DFT results

crystal & case & method & remark & result \\
\hline
CH3OH* dissociation into CH3* and OH* on the Hf/N-terminated HfN(100) surface & - & harmonic transition-state theory on optB88-vdW//rev-vdW-DF2 & the same calculation in rev-vdW-DF2 missed its lab check on barriers & log10 of the forward rate constant in s⁻¹ (200 °C) 6.1; log10 of the forward rate constant in s⁻¹ (300 °C) 7.4; log10 of the forward rate constant in s⁻¹ (400 °C) 8.4; log10 of the backward rate constant in s⁻¹ (300 °C, per site at unit coverages) -14.7; log10 of the reaction probability per collision from the gas (300 °C) -0.8 \\
dissociation of adsorbed SiHCl3 into SiCl3* and H* on the Ni/Si-terminated (111) surface of NiSi at an EtCp precoverage of 1.9 nm⁻² & in-plane cell area 1.54 nm² & harmonic transition-state theory on r²SCAN+rVV10//rev-vdW-DF2 & the same calculation in rev-vdW-DF2 missed its lab check on clean surfaces' barriers; the saddle is mainly another motion than the bond's breaking; may be too fast, as any rise to the separated fragments isn't counted & log10 of the forward rate constant in s⁻¹ (200 °C) 9.0; log10 of the forward rate constant in s⁻¹ (300 °C) 9.5; log10 of the forward rate constant in s⁻¹ (400 °C) 9.9 \\
reaction Co(tmeda)Cl2* → Co(tmeda)Cl* + Cl* on Si-terminated CoSi2(111) precovered with 6.1 I per nm² & 1.49 nm² cell, tmeda: tetramethylethylenediamine & harmonic transition-state theory on r²SCAN+rVV10//rev-vdW-DF2 & the same calculation in rev-vdW-DF2 missed its lab check on clean surfaces' barriers; an adsorbed state may be short-lived; the layer rearranges into a higher form than its reference, and a lower one may exist; the search may have missed a lower arrangement of the layer; no saddle, and the path may rise further; may be too fast, as any rise to the separated fragments isn't counted & log10 of the forward rate constant in s⁻¹ (200 °C) 11.5; log10 of the forward rate constant in s⁻¹ (300 °C) 11.7; log10 of the forward rate constant in s⁻¹ (400 °C) 11.7 \\
the reaction HCOOH* → HCOO* + H* on Ru(10-15) precovered with 1.8 PhEt per nm² & 1.69 nm² cell, PhEt: ethylbenzene & harmonic transition-state theory on rev-vdW-DF2 & this method missed its lab check on clean surfaces' barriers; an adsorbed state may be short-lived & log10 of the forward rate constant in s⁻¹ (200 °C) 9.7; log10 of the forward rate constant in s⁻¹ (300 °C) 10.2; log10 of the forward rate constant in s⁻¹ (400 °C) 10.6 \\
surface reaction CH3CCHC_ads → CH2CCHC_ads + H_ads on single-crystal Rh(100) & - & harmonic transition-state theory on r²SCAN+rVV10//rev-vdW-DF2 & the same calculation in rev-vdW-DF2 missed its lab check on barriers & log10 of the forward rate constant in s⁻¹ (200 °C) 7.6; log10 of the forward rate constant in s⁻¹ (300 °C) 8.5; log10 of the forward rate constant in s⁻¹ (400 °C) 9.1; log10 of the backward rate constant in s⁻¹ (300 °C, per site at unit coverages) 4.9 \\
Al(CH3)Cl2* dissociating to AlCl2* + CH3* on Al/Cu-terminated η2 CuAl(001) in the b < c < a axis convention & - & harmonic transition-state theory on RPBE//rev-vdW-DF2 & - & log10 of the forward rate constant in s⁻¹ (200 °C) 5.4; log10 of the forward rate constant in s⁻¹ (300 °C) 6.7; log10 of the forward rate constant in s⁻¹ (400 °C) 7.6; log10 of the backward rate constant in s⁻¹ (300 °C, per site at unit coverages) 10.3; log10 of the reaction probability per collision from the gas (300 °C) -0.4 \\
reaction TiCpCl3* + H* → TiCl3* + CpH* on Si-terminated C54-TiSi2(111) precovered with 13.9 H per nm² & in-plane cell area 1.36 nm² & harmonic transition-state theory on RPBE//rev-vdW-DF2 & the surface itself rearranges; the barrier may be too high, as the path starts above the reactants' lowest state; the layer rearranges into a higher form than its reference, and a lower one may exist; may include a further rebuilding of the surface; only an estimate, as no saddle converged; may be too fast, as any rise to the separated fragments isn't counted; further bonds break past the saddle & log10 of the forward rate constant in s⁻¹ (200 °C, per site at unit coverages) -35.1; log10 of the forward rate constant in s⁻¹ (300 °C, per site at unit coverages) -26.7; log10 of the forward rate constant in s⁻¹ (400 °C, per site at unit coverages) -20.8 \\
dissociation of adsorbed SiH3 into adsorbed SiH2 and adsorbed H on the Si-terminated (011) surface of IrSi (b < a < c setting) precovered with 15.3 Si per nm² & in-plane cell area 1.57 nm² & harmonic transition-state theory on r²SCAN+rVV10//rev-vdW-DF2 & the same calculation in rev-vdW-DF2 missed its lab check on clean surfaces' barriers; the layer is metastable & log10 of the forward rate constant in s⁻¹ (200 °C) 3.1; log10 of the forward rate constant in s⁻¹ (300 °C) 4.7; log10 of the forward rate constant in s⁻¹ (400 °C) 5.9 \\
Si3H8* → SiH3SiH2* + SiH3* on Si-terminated Mo3Si(110) with 8.9 preadsorbed Si atoms/nm² & in-plane cell area 1.35 nm² & harmonic transition-state theory on optB88-vdW//rev-vdW-DF2 & the same calculation in rev-vdW-DF2 missed its lab check on clean surfaces' barriers & log10 of the forward rate constant in s⁻¹ (200 °C) 2.3; log10 of the forward rate constant in s⁻¹ (300 °C) 3.9; log10 of the forward rate constant in s⁻¹ (400 °C) 5.0; log10 of the backward rate constant in s⁻¹ (300 °C, per site at unit coverages) -5.1; log10 of the reaction probability per collision from the gas (300 °C) -6.4 \\
reaction Sc(N(CH3)2)* → Sc* + N(CH3)2* on Sc/Si-terminated ScSi(010) (axes c < a < b) & - & harmonic transition-state theory on rev-vdW-DF2 & this method missed its lab check on barriers; only an estimate, as no saddle converged & log10 of the forward rate constant in s⁻¹ (200 °C) 1.6; log10 of the forward rate constant in s⁻¹ (300 °C) 3.5; log10 of the forward rate constant in s⁻¹ (400 °C) 4.8; log10 of the backward rate constant in s⁻¹ (300 °C, per site at unit coverages) 11.0 \\
HN(CH3)2* → N(CH3)2* + H* on the Al-terminated NiAl(100) surface & - & harmonic transition-state theory on optB88-vdW//rev-vdW-DF2 & the same calculation in rev-vdW-DF2 missed its lab check on barriers & log10 of the forward rate constant in s⁻¹ (200 °C) 8.1; log10 of the forward rate constant in s⁻¹ (300 °C) 9.0; log10 of the forward rate constant in s⁻¹ (400 °C) 9.7; log10 of the backward rate constant in s⁻¹ (300 °C, per site at unit coverages) 1.7; log10 of the reaction probability per collision from the gas (300 °C) 0.0 \\
reaction Al(N(CH3)2)2(Me-amd)* → Al(N(CH3)2)(Me-amd)* + N(CH3)2* on Al/Cu-terminated θ-CuAl2(101) & Me-amd: N,N'-dimethylacetamidinate & harmonic transition-state theory on RPBE//rev-vdW-DF2 & - & log10 of the forward rate constant in s⁻¹ (200 °C) 12.1; log10 of the forward rate constant in s⁻¹ (300 °C) 12.8; log10 of the forward rate constant in s⁻¹ (400 °C) 13.1; log10 of the backward rate constant in s⁻¹ (300 °C, per site at unit coverages) 2.7; log10 of the reaction probability per collision from the gas (300 °C) -9.6 \\
AlClF* → AlF* + Cl* on the Al-terminated Ni2Al3(10-11) surface & - & harmonic transition-state theory on optB88-vdW//rev-vdW-DF2 & the same calculation in rev-vdW-DF2 missed its lab check on barriers & log10 of the forward rate constant in s⁻¹ (200 °C) 9.9; log10 of the forward rate constant in s⁻¹ (300 °C) 10.4; log10 of the forward rate constant in s⁻¹ (400 °C) 10.8; log10 of the backward rate constant in s⁻¹ (300 °C, per site at unit coverages) 6.8 \\
the reaction MoH2(EtCp)2* → MoH2(cyclo[C(CHCH3)CHCHCHCH])(EtCp)* + H* on Mo(110) precovered with 9.1 O per nm² & 1.75 nm² cell & harmonic transition-state theory on optB88-vdW//rev-vdW-DF2 & the same calculation in rev-vdW-DF2 missed its lab check on clean surfaces' barriers; an adsorbate's ring lies on the surface, and has nearly left its metal; may be too fast, as any rise to the separated fragments isn't counted & log10 of the forward rate constant in s⁻¹ (200 °C) 8.4; log10 of the forward rate constant in s⁻¹ (300 °C) 9.0; log10 of the forward rate constant in s⁻¹ (400 °C) 9.4 \\
the reaction MoF5* → MoF4* + F* on Si-terminated tetragonal MoSi2(112) precovered with 3.2 N(CH3)2 per nm² & 1.24 nm² cell & harmonic transition-state theory on optB88-vdW//rev-vdW-DF2 & the same calculation in rev-vdW-DF2 missed its lab check on clean surfaces' barriers; an adsorbed state may be short-lived; it may split as it lands; no saddle, as the path falls straight to the products; may be too fast, as any rise to the separated fragments isn't counted; further bonds break past the saddle & log10 of the forward rate constant in s⁻¹ (200 °C) 10.5; log10 of the forward rate constant in s⁻¹ (300 °C) 10.9; log10 of the forward rate constant in s⁻¹ (400 °C) 11.1 \\
SiF4(ads) → SiF3(ads) + F(ads) on clean Si-terminated ZrSi2(021), axes c < a < b & - & harmonic transition-state theory on RPBE//rev-vdW-DF2 & DFT didn't follow the whole path & log10 of the forward rate constant in s⁻¹ (200 °C) 5.4; log10 of the forward rate constant in s⁻¹ (300 °C) 6.5; log10 of the forward rate constant in s⁻¹ (400 °C) 7.2; log10 of the backward rate constant in s⁻¹ (300 °C, per site at unit coverages) 3.5; log10 of the reaction probability per collision from the gas (300 °C) -9.3 \\
elementary step CoH(PF3)4* → Co(PF3)4* + H* on CoSi(100) (Co/Si termination, Si precoverage 14.1 nm⁻²) & in-plane cell area 1.56 nm² & harmonic transition-state theory on optB88-vdW//rev-vdW-DF2 & the same calculation in rev-vdW-DF2 missed its lab check on clean surfaces' barriers; the surface itself rearranges; may be too fast, as any rise to the separated fragments isn't counted & log10 of the forward rate constant in s⁻¹ (200 °C) 12.5; log10 of the forward rate constant in s⁻¹ (300 °C) 12.6; log10 of the forward rate constant in s⁻¹ (400 °C) 12.7; log10 of the reaction probability per collision from the gas (300 °C) 0.0 \\
the reaction Ir(MeCp)(cod)* → Ir(MeCp)* + cod* on Ir(111) precovered with 1.2 (MeCp) per nm² & 1.61 nm² cell, cod: 1,5-cyclooctadiene & harmonic transition-state theory on r²SCAN+rVV10//rev-vdW-DF2 & the same calculation in rev-vdW-DF2 missed its lab check on clean surfaces' barriers; a lower path, on which other bonds change too, may exist; DFT didn't follow the whole path; may be too fast, as any rise to the separated fragments isn't counted & log10 of the forward rate constant in s⁻¹ (200 °C) -7.4; log10 of the forward rate constant in s⁻¹ (300 °C) -3.8; log10 of the forward rate constant in s⁻¹ (400 °C) -1.2; log10 of the reaction probability per collision from the gas (300 °C, if the layer doesn't block it) -9.1 \\
the reaction Zr(CH2)(CH3)* → Zr(CH3)* + CH2* on Al-terminated D023-ZrAl3(110) & - & harmonic transition-state theory on optB88-vdW//rev-vdW-DF2 & the same calculation in rev-vdW-DF2 missed its lab check on barriers; the saddle has no imaginary mode on a rigid slab & log10 of the forward rate constant in s⁻¹ (200 °C) 3.6; log10 of the forward rate constant in s⁻¹ (300 °C) 5.2; log10 of the forward rate constant in s⁻¹ (400 °C) 6.4; log10 of the backward rate constant in s⁻¹ (300 °C, per site at unit coverages) 4.3 \\
CCHCHCHCCC* dissociation into CCHCHCHC* and C2* on the Al/Ru-terminated RuAl(110) surface & - & harmonic transition-state theory on optB88-vdW//rev-vdW-DF2 & the same calculation in rev-vdW-DF2 missed its lab check on barriers & log10 of the forward rate constant in s⁻¹ (200 °C) 5.9; log10 of the forward rate constant in s⁻¹ (300 °C) 7.1; log10 of the forward rate constant in s⁻¹ (400 °C) 8.0; log10 of the backward rate constant in s⁻¹ (300 °C, per site at unit coverages) 4.6 \\
the reaction Co(tmeda)Cl* → CoCl* + tmeda* on Co(0001) & tmeda: tetramethylethylenediamine & harmonic transition-state theory on RPBE//rev-vdW-DF2 & a pose with a barely broken bond is lower; no saddle, and the path may rise further & log10 of the forward rate constant in s⁻¹ (200 °C) 2.4; log10 of the forward rate constant in s⁻¹ (300 °C) 4.4; log10 of the forward rate constant in s⁻¹ (400 °C) 5.7 \\
surface reaction CH3I_ads → CH3_ads + I_ads on single-crystal Pt(111) & - & harmonic transition-state theory on r²SCAN+rVV10//rev-vdW-DF2 & the same calculation in rev-vdW-DF2 missed its lab check on barriers & log10 of the forward rate constant in s⁻¹ (200 °C) 7.4; log10 of the forward rate constant in s⁻¹ (300 °C) 8.3; log10 of the forward rate constant in s⁻¹ (400 °C) 9.0; log10 of the backward rate constant in s⁻¹ (300 °C, per site at unit coverages) -5.0; log10 of the reaction probability per collision from the gas (300 °C) 0.0 \\
the reaction RhCl3* + H* → RhCl2* + HCl* on Si-terminated MnP-type RhSi(011) (axes b < a < c) precovered with 15.2 H per nm² & 1.58 nm² cell & harmonic transition-state theory on optB88-vdW//rev-vdW-DF2 & the same calculation in rev-vdW-DF2 missed its lab check on clean surfaces' barriers; an adsorbed state may be short-lived; the barrier may be too low, as DFT didn't follow the whole path; a lower path may have been missed; may be too fast, as any rise to the separated fragments isn't counted & log10 of the forward rate constant in s⁻¹ (200 °C, per site at unit coverages) 1.6; log10 of the forward rate constant in s⁻¹ (300 °C, per site at unit coverages) 3.8; log10 of the forward rate constant in s⁻¹ (400 °C, per site at unit coverages) 5.4 \\
the reaction Ni(CH2CHCH2)(Cp)* → Ni(Cp)* + CH2CHCH2* on Si-terminated NiSi2(111) precovered with 5.2 CH2CHCH2 per nm² & 1.15 nm² cell & harmonic transition-state theory on rev-vdW-DF2 & this method missed its lab check on clean surfaces' barriers; the surface itself rearranges; the layer rearranges into a lower form than its reference; the barrier may be too high, as the path starts above the reactants' lowest state; counts from the reactant's rearranged layer; the top may be too high, as its layer is in a higher form than the reactant's; the search may have missed a lower arrangement of the layer; the path may rise further; a lower path may have been missed; only an estimate, as no saddle converged; may be too fast, as any rise to the separated fragments isn't counted & log10 of the forward rate constant in s⁻¹ (200 °C) -28.5; log10 of the forward rate constant in s⁻¹ (300 °C) -21.5; log10 of the forward rate constant in s⁻¹ (400 °C) -16.7 \\
the reaction CH3C(N)NCH2O* → CH3C(N)NCH2* + O* on Cu(111) & - & harmonic transition-state theory on RPBE//rev-vdW-DF2 & - & log10 of the forward rate constant in s⁻¹ (200 °C) 5.6; log10 of the forward rate constant in s⁻¹ (300 °C) 6.9; log10 of the forward rate constant in s⁻¹ (400 °C) 7.8; log10 of the backward rate constant in s⁻¹ (300 °C, per site at unit coverages) 10.0 \\
MoO2I* → MoOI* + O* on the Si-terminated Mo5Si3(110) surface & - & harmonic transition-state theory on r²SCAN+rVV10//rev-vdW-DF2 & the same calculation in rev-vdW-DF2 missed its lab check on barriers; the saddle has no imaginary mode on a rigid slab & log10 of the forward rate constant in s⁻¹ (200 °C) 7.4; log10 of the forward rate constant in s⁻¹ (300 °C) 8.5; log10 of the forward rate constant in s⁻¹ (400 °C) 9.2; log10 of the backward rate constant in s⁻¹ (300 °C, per site at unit coverages) 4.2 \\
surface reaction AlI3* → AlI2* + I* on aluminum-terminated Al3Ti(110) precovered with 3.6 CH3CH(CH3)O/nm² & in-plane cell area 1.4 nm² & harmonic transition-state theory on optB88-vdW//rev-vdW-DF2 & the same calculation in rev-vdW-DF2 missed its lab check on clean surfaces' barriers; the layer rearranges into a higher form than its reference, and a lower one may exist; an adsorbed state may be short-lived; it may split as it lands; the saddle has no imaginary mode on a rigid slab; may be too fast, as any rise to the separated fragments isn't counted & log10 of the forward rate constant in s⁻¹ (200 °C) 10.9; log10 of the forward rate constant in s⁻¹ (300 °C) 11.0; log10 of the forward rate constant in s⁻¹ (400 °C) 11.1 \\
reaction OH* → H* + O* on Al/Rh-terminated RhAl(110) precovered with 5.9 Al(CH3) per nm² & in-plane cell area 1.01 nm² & harmonic transition-state theory on optB88-vdW//rev-vdW-DF2 & the same calculation in rev-vdW-DF2 missed its lab check on clean surfaces' barriers; the surface itself rearranges; the layer rearranges into a higher form than its reference, and a lower one may exist; only an estimate, as no saddle converged & log10 of the forward rate constant in s⁻¹ (200 °C) -4.5; log10 of the forward rate constant in s⁻¹ (300 °C) -1.5; log10 of the forward rate constant in s⁻¹ (400 °C) 0.6 \\